Crystal	Case	Method	W-N bond distance to the departing ligand in the reactant complex [Å]	Total Wiberg-Mayer bond order to the leaving ligand	Relaxed bond force constant k_relaxed for the bond that dissociates [N/m]	Bader fragment charge of the leaving ligand before dissociation [e]	Electronic dissociation energy with fragments kept at their geometries in the reactant [kJ/mol]
gas-phase reaction WCl(NH2)5 → WCl(NH2)4 + NH2	-	PBE0-D3(BJ)	1.986	0.96	300	-0.45	364
gas-phase reaction WOCl4(NHMe2) → WOCl4 + HNMe2	-	PBE0-D3(BJ)	2.492	0.24	68	0.09	133
gas-phase reaction W(NEtMe)5 → W(NEtMe)4 + NEtMe	-	PBE0-D3(BJ)	2.115	0.69	182	-0.57	308
the gas-phase reaction WCl5(NEt2) → WCl5 + NEt2	-	PBE0-D3(BJ)	1.928	1.15	378	-0.14	346
gas-phase reaction WOF4(py) → WOF4 + pyridine	py: pyridine	PBE0-D3(BJ)	2.401	0.24	91	0.12	134
gas-phase reaction W(CO)5(NCMe) → W(CO)5 + MeCN	NCMe: acetonitrile	PBE0-D3(BJ)	2.155	0.42	150	-0.04	160
gas-phase reaction WF5(NiPr2) → WF5 + NiPr2	-	PBE0-D3(BJ)	1.920	1.14	420	-0.19	434